## amorphous InGaZnO₄ cooled from the melt at 3 K/ps, Ga atom (bonded to 4 O at 1.82 to 1.86 Å), defect-free, quenched sample 4
r²SCAN results
remark: such values missed their lab check; a learned potential made the glass; the sign means little, as η is near 1
⁷¹Ga quadrupolar coupling constant C_Q: -14.4 MHz
electric field gradient asymmetry parameter: 0.90